Relaxed structures from a DFT study of CF adsorbed on bare anatase TiO2(101)

They can include metastable forms and reference structures, such as a clean host or a free molecule. Learned potentials proposed many of the starting structures, and made any amorphous part.

A slab (CFO96Ti48, net moment 1 μB), relaxed in r2SCAN+rVV10 with the first 36 atoms held:
146
Lattice="11.3252 0 0 0 10.2475 0 0 0 30" pbc="T T F"
O 3.773 1.525 5
O 7.548 1.525 5
O 11.323 1.525 5
O 1.885 6.649 5
O 5.661 6.649 5
O 9.436 6.649 5
O 1.886 3.627 5.66
O 5.661 3.627 5.66
O 9.436 3.627 5.66
O 3.773 8.751 5.66
O 7.548 8.751 5.66
O 11.323 8.751 5.66
Ti 3.774 3.12 5.878
Ti 7.549 3.12 5.878
Ti 11.324 3.12 5.878
Ti 1.886 8.243 5.878
Ti 5.661 8.243 5.878
Ti 9.436 8.243 5.878
Ti 3.773 0.345 6.408
Ti 7.548 0.345 6.408
Ti 11.323 0.345 6.408
O 3.773 5.083 6.402
O 7.548 5.083 6.402
O 11.323 5.083 6.402
Ti 1.885 5.469 6.408
Ti 5.66 5.469 6.408
Ti 9.435 5.469 6.408
O 1.886 10.207 6.402
O 5.661 10.207 6.402
O 9.436 10.207 6.402
O 3.773 2.171 7.378
O 7.549 2.171 7.378
O 11.324 2.171 7.378
O 1.886 7.295 7.378
O 5.661 7.295 7.378
O 9.436 7.295 7.378
O 1.885 5.034 8.451
O 5.66 5.037 8.454
O 9.436 5.037 8.454
O 3.775 10.165 8.452
O 7.548 10.164 8.451
O 11.321 10.165 8.452
Ti 3.778 1.666 9.317
Ti 7.548 1.665 9.318
Ti 11.318 1.666 9.317
Ti 1.885 6.792 9.303
Ti 5.662 6.787 9.319
Ti 9.434 6.787 9.319
O 1.886 2.063 9.374
O 5.66 2.062 9.381
O 9.436 2.062 9.382
O -0.001 7.182 9.384
O 3.772 7.182 9.384
O 7.548 7.186 9.381
O 3.773 3.563 9.941
O 7.548 3.563 9.945
O 11.323 3.563 9.941
O 1.885 8.686 9.926
O 5.659 8.688 9.935
O 9.437 8.688 9.935
Ti 1.885 3.929 9.984
Ti 5.662 3.946 9.995
Ti 9.434 3.946 9.995
Ti 3.773 9.066 9.988
Ti 7.548 9.068 9.989
Ti 11.323 9.066 9.988
O 7.548 0.606 10.849
O 1.885 5.719 10.846
O 0.006 0.608 10.854
O 3.765 0.607 10.854
O 5.666 5.725 10.852
O 9.43 5.725 10.852
O 1.885 3.497 11.978
O 5.651 3.516 11.971
O 9.445 3.516 11.971
O 0.007 8.646 11.954
O 3.764 8.646 11.954
O 7.548 8.648 11.954
Ti 1.885 5.328 12.746
Ti 3.781 0.186 12.796
Ti 7.548 0.185 12.797
Ti 11.314 0.186 12.796
Ti 5.663 5.303 12.803
Ti 9.432 5.303 12.803
O 1.885 0.566 12.909
O 5.658 0.566 12.875
O 9.437 0.566 12.875
O 0 5.68 12.871
O 3.77 5.68 12.871
O 7.548 5.667 12.895
O 7.548 2.066 13.432
O 1.885 7.182 13.438
O 5.663 7.188 13.406
O 9.433 7.188 13.406
O 0.002 2.053 13.479
O 3.769 2.053 13.479
Ti 1.885 2.443 13.501
Ti 5.663 2.464 13.496
Ti 9.433 2.464 13.496
Ti 3.778 7.578 13.467
Ti 7.548 7.584 13.474
Ti 11.318 7.577 13.466
O 3.788 9.325 14.349
O 11.308 9.325 14.349
O 1.885 4.231 14.354
O 5.642 4.21 14.378
O 9.453 4.21 14.378
O 7.547 9.329 14.352
O 5.689 1.958 15.448
O 9.405 1.958 15.447
O 3.827 7.077 15.424
O 7.547 7.076 15.429
O 11.268 7.077 15.424
O 1.886 2.03 15.578
Ti 1.885 3.961 16.236
Ti 3.84 8.905 16.337
Ti 11.254 8.905 16.336
O 1.885 9.309 16.335
Ti 5.668 3.788 16.383
Ti 9.427 3.788 16.382
O 7.547 4.16 16.436
Ti 7.547 8.899 16.366
O 5.672 9.291 16.39
O 9.422 9.291 16.39
O 0.005 4.17 16.474
O 3.764 4.17 16.476
Ti 1.885 0.827 16.894
Ti 7.547 6.142 16.939
Ti 3.807 6.165 16.944
Ti 11.288 6.166 16.944
Ti 5.679 1.026 16.952
Ti 9.415 1.025 16.952
O 3.781 0.499 17.11
O 11.314 0.499 17.108
O 5.669 5.636 17.149
O 9.426 5.636 17.149
O 1.885 5.712 17.057
O 7.547 0.499 17.162
O 5.644 2.607 17.821
O 9.451 2.607 17.821
O 7.547 7.74 17.8
O 3.784 7.763 17.791
O 11.31 7.764 17.791
C 1.876 2.965 18.316
O 1.88 1.791 18.691
F 1.861 3.837 19.334

A slab (CFO96Ti48, net moment 1 μB), relaxed in r2SCAN+rVV10 with the first 36 atoms held:
146
Lattice="11.3252 0 0 0 10.2475 0 0 0 30" pbc="T T F"
O 3.773 1.525 5
O 7.548 1.525 5
O 11.323 1.525 5
O 1.885 6.649 5
O 5.661 6.649 5
O 9.436 6.649 5
O 1.886 3.627 5.66
O 5.661 3.627 5.66
O 9.436 3.627 5.66
O 3.773 8.751 5.66
O 7.548 8.751 5.66
O 11.323 8.751 5.66
Ti 3.774 3.12 5.878
Ti 7.549 3.12 5.878
Ti 11.324 3.12 5.878
Ti 1.886 8.243 5.878
Ti 5.661 8.243 5.878
Ti 9.436 8.243 5.878
Ti 3.773 0.345 6.408
Ti 7.548 0.345 6.408
Ti 11.323 0.345 6.408
O 3.773 5.083 6.402
O 7.548 5.083 6.402
O 11.323 5.083 6.402
Ti 1.885 5.469 6.408
Ti 5.66 5.469 6.408
Ti 9.435 5.469 6.408
O 1.886 10.207 6.402
O 5.661 10.207 6.402
O 9.436 10.207 6.402
O 3.773 2.171 7.378
O 7.549 2.171 7.378
O 11.324 2.171 7.378
O 1.886 7.295 7.378
O 5.661 7.295 7.378
O 9.436 7.295 7.378
O 1.885 5.033 8.453
O 5.659 5.037 8.452
O 9.437 5.038 8.452
O 3.774 10.165 8.454
O 7.548 10.164 8.451
O 11.322 10.165 8.454
Ti 3.778 1.664 9.318
Ti 7.548 1.663 9.318
Ti 11.318 1.664 9.318
Ti 1.885 6.797 9.299
Ti 5.662 6.788 9.318
Ti 9.434 6.788 9.318
O 1.885 2.064 9.376
O 5.66 2.061 9.382
O 9.436 2.061 9.382
O -0.001 7.182 9.384
O 3.772 7.182 9.384
O 7.548 7.185 9.381
O 3.772 3.563 9.943
O 7.548 3.563 9.942
O 11.324 3.563 9.943
O 1.885 8.686 9.927
O 5.659 8.688 9.935
O 9.437 8.688 9.935
Ti 1.885 3.929 9.985
Ti 5.662 3.946 9.992
Ti 9.434 3.946 9.992
Ti 3.774 9.067 9.99
Ti 7.548 9.068 9.99
Ti 11.322 9.067 9.99
O 7.548 0.604 10.85
O 1.885 5.723 10.845
O 0.008 0.607 10.856
O 3.763 0.607 10.856
O 5.666 5.724 10.851
O 9.43 5.724 10.851
O 1.885 3.506 11.991
O 5.65 3.514 11.966
O 9.445 3.514 11.966
O 0.007 8.645 11.956
O 3.763 8.645 11.956
O 7.548 8.645 11.954
Ti 1.885 5.342 12.731
Ti 3.786 0.181 12.801
Ti 7.548 0.179 12.799
Ti 11.31 0.181 12.801
Ti 5.663 5.301 12.8
Ti 9.432 5.301 12.8
O 1.885 0.571 12.917
O 5.658 0.558 12.876
O 9.438 0.558 12.875
O 0 5.68 12.871
O 3.771 5.68 12.87
O 7.548 5.664 12.891
O 7.548 2.063 13.423
O 1.885 7.185 13.441
O 5.663 7.186 13.405
O 9.432 7.186 13.404
O 0.001 2.054 13.478
O 3.769 2.054 13.478
Ti 1.885 2.434 13.506
Ti 5.664 2.463 13.491
Ti 9.431 2.464 13.49
Ti 3.779 7.577 13.471
Ti 7.548 7.581 13.475
Ti 11.316 7.577 13.471
O 5.646 4.202 14.372
O 9.448 4.202 14.372
O 1.886 4.261 14.371
O 3.783 9.321 14.354
O 7.548 9.321 14.353
O 11.313 9.321 14.354
O 5.692 1.944 15.438
O 9.402 1.944 15.438
O 3.841 7.065 15.426
O 7.548 7.062 15.428
O 11.254 7.065 15.426
O 1.885 2.059 15.572
Ti 1.885 3.954 16.195
Ti 3.841 8.869 16.349
Ti 11.254 8.869 16.35
Ti 5.666 3.769 16.38
Ti 9.429 3.769 16.38
O 7.548 4.139 16.426
O 0.005 4.158 16.448
O 3.765 4.158 16.45
Ti 7.547 8.879 16.37
O 1.885 9.218 16.365
O 5.674 9.274 16.397
O 9.421 9.274 16.396
Ti 1.885 0.775 16.839
Ti 5.68 1.007 16.939
Ti 9.415 1.006 16.939
Ti 3.808 6.137 16.941
Ti 7.547 6.12 16.936
Ti 11.287 6.137 16.941
O 1.885 5.714 17.029
O 3.775 0.483 17.094
O 11.32 0.483 17.095
O 7.548 0.486 17.155
O 5.672 5.61 17.152
O 9.423 5.61 17.153
O 5.639 2.586 17.814
O 9.456 2.586 17.814
O 3.806 7.73 17.801
O 7.548 7.717 17.8
O 11.289 7.73 17.8
O 1.885 3.187 18.269
C 1.885 2.01 18.598
F 1.885 1.771 19.905

A slab (CFO96Ti48, net moment 1 μB), relaxed in r2SCAN+rVV10 with the first 36 atoms held:
146
Lattice="11.3252 0 0 0 10.2475 0 0 0 30" pbc="T T F"
O 3.773 1.525 5
O 7.548 1.525 5
O 11.323 1.525 5
O 1.885 6.649 5
O 5.661 6.649 5
O 9.436 6.649 5
O 1.886 3.627 5.66
O 5.661 3.627 5.66
O 9.436 3.627 5.66
O 3.773 8.751 5.66
O 7.548 8.751 5.66
O 11.323 8.751 5.66
Ti 3.774 3.12 5.878
Ti 7.549 3.12 5.878
Ti 11.324 3.12 5.878
Ti 1.886 8.243 5.878
Ti 5.661 8.243 5.878
Ti 9.436 8.243 5.878
Ti 3.773 0.345 6.408
Ti 7.548 0.345 6.408
Ti 11.323 0.345 6.408
O 3.773 5.083 6.402
O 7.548 5.083 6.402
O 11.323 5.083 6.402
Ti 1.885 5.469 6.408
Ti 5.66 5.469 6.408
Ti 9.435 5.469 6.408
O 1.886 10.207 6.402
O 5.661 10.207 6.402
O 9.436 10.207 6.402
O 3.773 2.171 7.378
O 7.549 2.171 7.378
O 11.324 2.171 7.378
O 1.886 7.295 7.378
O 5.661 7.295 7.378
O 9.436 7.295 7.378
O 1.887 5.041 8.453
O 5.661 5.04 8.45
O 9.434 5.041 8.453
O 3.772 10.161 8.452
O 7.55 10.161 8.452
O 11.323 10.157 8.453
Ti 3.775 1.664 9.318
Ti 7.547 1.664 9.318
Ti 11.323 1.673 9.299
Ti 1.891 6.788 9.319
Ti 5.661 6.787 9.318
Ti 9.431 6.788 9.319
O 1.885 2.058 9.384
O 5.661 2.061 9.381
O 9.437 2.058 9.384
O 3.773 7.184 9.382
O 7.549 7.184 9.382
O 11.323 7.187 9.376
O 3.772 3.565 9.935
O 7.55 3.565 9.935
O 11.323 3.563 9.927
O 1.885 8.687 9.943
O 5.661 8.686 9.942
O 9.437 8.687 9.943
Ti 1.887 3.943 9.99
Ti 5.661 3.944 9.99
Ti 9.435 3.943 9.99
Ti 3.775 9.069 9.992
Ti 7.547 9.069 9.992
Ti 11.323 9.052 9.985
O 11.323 0.6 10.845
O 5.661 5.728 10.85
O 3.779 0.6 10.851
O 7.543 0.6 10.851
O 1.875 5.731 10.856
O 9.446 5.731 10.856
O 1.876 3.522 11.956
O 5.661 3.521 11.954
O 9.445 3.522 11.956
O 3.763 8.638 11.966
O 7.559 8.638 11.966
O 11.323 8.63 11.991
Ti 11.323 0.218 12.731
Ti 3.776 0.177 12.8
Ti 7.545 0.177 12.8
Ti 1.899 5.304 12.801
Ti 5.661 5.302 12.799
Ti 9.423 5.304 12.801
O 5.661 0.54 12.891
O 1.884 0.556 12.87
O 9.438 0.556 12.87
O 3.771 5.682 12.876
O 7.551 5.682 12.875
O 11.323 5.695 12.916
O 3.776 2.062 13.404
O 7.545 2.062 13.404
O 11.323 2.061 13.441
O 5.661 7.186 13.423
Ti 1.893 2.453 13.471
Ti 5.661 2.457 13.474
Ti 9.429 2.453 13.471
O 1.882 7.178 13.478
O 9.44 7.178 13.478
Ti 3.777 7.587 13.491
Ti 7.544 7.587 13.49
Ti 11.323 7.558 13.505
O 1.896 4.197 14.354
O 5.661 4.197 14.353
O 9.426 4.197 14.354
O 3.759 9.325 14.372
O 7.562 9.325 14.372
O 11.323 9.384 14.371
O 1.954 1.941 15.426
O 5.661 1.938 15.428
O 9.367 1.941 15.426
O 3.806 7.067 15.438
O 7.515 7.067 15.438
O 11.323 7.182 15.572
Ti 11.323 9.078 16.195
Ti 1.954 3.745 16.349
Ti 9.367 3.745 16.349
Ti 5.661 3.754 16.37
O 7.534 4.15 16.397
O 11.323 4.093 16.364
O 3.787 4.15 16.397
Ti 3.779 8.893 16.38
Ti 7.542 8.893 16.38
O 1.878 9.281 16.449
O 5.661 9.262 16.426
O 9.443 9.281 16.449
Ti 11.323 5.898 16.839
Ti 1.921 1.013 16.941
Ti 5.661 0.996 16.936
Ti 9.4 1.013 16.941
Ti 3.793 6.13 16.939
Ti 7.528 6.13 16.939
O 11.323 0.591 17.029
O 1.888 5.607 17.094
O 9.433 5.607 17.094
O 3.785 0.486 17.152
O 7.536 0.486 17.152
O 5.661 5.609 17.155
O 1.919 2.606 17.8
O 5.661 2.593 17.8
O 9.403 2.606 17.8
O 3.753 7.71 17.814
O 7.569 7.709 17.814
O 11.322 8.311 18.269
C 11.321 7.134 18.598
F 11.319 6.895 19.904

A slab (CFO96Ti48, net moment 1 μB), relaxed in r2SCAN+rVV10 with the first 36 atoms held:
146
Lattice="11.3252 0 0 0 10.2475 0 0 0 30" pbc="T T F"
O 3.773 1.525 5
O 7.548 1.525 5
O 11.323 1.525 5
O 1.885 6.649 5
O 5.661 6.649 5
O 9.436 6.649 5
O 1.886 3.627 5.66
O 5.661 3.627 5.66
O 9.436 3.627 5.66
O 3.773 8.751 5.66
O 7.548 8.751 5.66
O 11.323 8.751 5.66
Ti 3.774 3.12 5.878
Ti 7.549 3.12 5.878
Ti 11.324 3.12 5.878
Ti 1.886 8.243 5.878
Ti 5.661 8.243 5.878
Ti 9.436 8.243 5.878
Ti 3.773 0.345 6.408
Ti 7.548 0.345 6.408
Ti 11.323 0.345 6.408
O 3.773 5.083 6.402
O 7.548 5.083 6.402
O 11.323 5.083 6.402
Ti 1.885 5.469 6.408
Ti 5.66 5.469 6.408
Ti 9.435 5.469 6.408
O 1.886 10.207 6.402
O 5.661 10.207 6.402
O 9.436 10.207 6.402
O 3.773 2.171 7.378
O 7.549 2.171 7.378
O 11.324 2.171 7.378
O 1.886 7.295 7.378
O 5.661 7.295 7.378
O 9.436 7.295 7.378
O 1.886 5.034 8.457
O 5.66 5.038 8.453
O 9.437 5.038 8.453
O 3.774 10.164 8.451
O 7.548 10.164 8.451
O 11.323 10.164 8.451
Ti 3.778 1.666 9.316
Ti 7.548 1.665 9.318
Ti 11.319 1.666 9.316
Ti 1.886 6.791 9.305
Ti 5.663 6.787 9.318
Ti 9.434 6.787 9.318
O 1.886 2.063 9.381
O 5.661 2.062 9.381
O 9.436 2.062 9.381
O 0 7.182 9.382
O 3.772 7.182 9.382
O 7.548 7.184 9.381
O 3.773 3.563 9.944
O 7.548 3.564 9.941
O 11.324 3.563 9.944
O 1.886 8.687 9.928
O 5.66 8.688 9.933
O 9.437 8.688 9.933
Ti 1.886 3.931 9.993
Ti 5.662 3.946 9.994
Ti 9.434 3.946 9.994
Ti 3.774 9.066 9.985
Ti 7.548 9.068 9.988
Ti 11.323 9.066 9.985
O 7.548 0.604 10.849
O 0.001 0.604 10.851
O 3.771 0.604 10.851
O 1.886 5.725 10.853
O 5.662 5.727 10.852
O 9.435 5.727 10.852
O 1.886 3.511 11.988
O 5.657 3.518 11.966
O 9.44 3.518 11.966
O 0.002 8.642 11.953
O 3.77 8.642 11.953
O 7.548 8.644 11.957
Ti 1.886 5.322 12.75
Ti 3.789 0.181 12.791
Ti 7.549 0.179 12.798
Ti 11.308 0.181 12.791
Ti 5.664 5.303 12.802
Ti 9.433 5.303 12.802
O 1.886 0.562 12.89
O 5.661 0.557 12.877
O 9.436 0.557 12.877
O 0.002 5.675 12.879
O 3.77 5.675 12.879
O 7.548 5.671 12.888
O 7.548 2.062 13.425
O 1.886 7.184 13.428
O 5.662 7.185 13.416
O 9.435 7.185 13.416
O 3.774 2.053 13.454
O 11.323 2.053 13.454
Ti 1.886 2.414 13.497
Ti 5.665 2.464 13.49
Ti 9.432 2.464 13.49
Ti 3.776 7.575 13.468
Ti 7.549 7.582 13.477
Ti 11.321 7.575 13.468
O 1.886 4.228 14.39
O 5.65 4.207 14.371
O 9.447 4.207 14.371
O 3.784 9.324 14.351
O 7.549 9.326 14.357
O 11.313 9.324 14.351
O 5.683 1.959 15.438
O 9.414 1.959 15.438
O 3.798 7.077 15.426
O 7.549 7.074 15.431
O 11.299 7.077 15.426
O 1.886 1.98 15.497
Ti 1.886 3.87 16.222
Ti 3.823 8.91 16.336
Ti 11.274 8.91 16.337
O 1.886 9.347 16.35
Ti 5.663 3.793 16.379
Ti 9.434 3.793 16.379
O 0.012 4.158 16.449
O 3.76 4.158 16.449
O 7.548 4.17 16.427
Ti 7.549 8.899 16.37
O 5.665 9.285 16.405
O 9.433 9.285 16.405
Ti 1.886 0.886 16.937
Ti 5.681 1.028 16.942
Ti 9.416 1.028 16.942
Ti 7.548 6.137 16.936
Ti 3.781 6.151 16.939
Ti 11.316 6.151 16.939
O 3.785 0.518 17.119
O 11.312 0.518 17.119
O 1.886 5.647 17.103
O 5.656 5.638 17.144
O 9.441 5.638 17.144
O 7.549 0.497 17.152
O 5.662 2.61 17.814
O 9.435 2.61 17.814
O 7.549 7.735 17.803
O 0.026 7.76 17.79
O 3.746 7.76 17.789
F 1.886 2.636 17.867
C 1.889 0.005 19.2
O 1.892 9.793 20.223
